## Ru5Ge (P2/m, monoclinic), +2% [010] uniaxial strain
DFT (PBEsol) results
remark: doubtful: it relaxed to a cell whose proportions differ from the given one's by over 8%
lowest optical phonon at the zone centre (negative if imaginary): 59.50 cm⁻¹